First-principles data

- B2O2S (#4): r2SCAN+rVV10 formation enthalpy -1.85 eV/atom
- Cs3BiTe3 (#198), (210)-oriented surface: r2SCAN+rVV10 (remark: perhaps lowered by a distortion) surface formation energy 0.25 J m⁻²
- Lu4O5 (#9): DFT (r2SCAN) formation enthalpy -3.51 eV/atom
- LuNiGe3 (#65): DFT (r2SCAN) density ρ 8.63 g/cm^3, E_compound − E_competing phases 3 meV atom⁻¹, cohesive energy per atom 4.64 eV/atom, density of states at the Fermi level 0.25 per eV per atom